Calculated properties

- (0001) Pd₆Y₂B surface (R3̄m), 13.9 Å film: HSE06 hybrid DFT calculated electronic band gap 0.00 eV
- (100) GaZnCa₆ surface (I4/mmm), 10.5 Å film: DFT-LDA calculated electronic band gap 0.00 eV
- (001) Ga₂CuBa₈ surface (C2/m), 15.0 Å film: HSE06 hybrid DFT calculated electronic band gap 0.00 eV
- MoW₆ (Fmmm): r2SCAN meta-GGA calculated electronic band gap 0.00 eV
- (101̄0) Zn₃Se₂Te surface (P6₃mc), 10.6 Å film: HSE06 hybrid DFT calculated electronic band gap 2.20 eV
- (001) Pd₄BaB surface (Pnma), 6.0 Å film: r2SCAN meta-GGA calculated electronic band gap 0.00 eV
- In₆Rh₅ (Immm): HSE06 hybrid DFT calculated electronic band gap 0.00 eV
- (110) Cu₂Hf surface (I4/mmm), 11.5 Å film: DFT (PBEsol) calculated electronic band gap 0.00 eV